We ran r2SCAN+rVV10 on C18H14MnN8O4 (P-1, No. 2) and found that its 24 component of the elastic stiffness tensor in Voigt notation is -3.9 GPa, its 25 component of the elastic stiffness tensor in Voigt notation is -2.4 GPa, its 26 component of the elastic stiffness tensor in Voigt notation is -9.2 GPa, its 34 component of the elastic stiffness tensor in Voigt notation is -2.3 GPa, its 35 component of the elastic stiffness tensor in Voigt notation is -10.4 GPa and its 36 component of the elastic stiffness tensor in Voigt notation is -2.5 GPa.
When ordered Hf0.5Ti0.5Mo2 (F-43m, No. 216) is calculated with r²SCAN, the shear elastic modulus is 69.1 GPa, the Young's modulus is 186 GPa, the Poisson ratio (ν) is 0.35, the theoretical density is 9.71 g/cc, the incompressibility K is 204 GPa and the universal elastic anisotropy (A_U) is 0.09.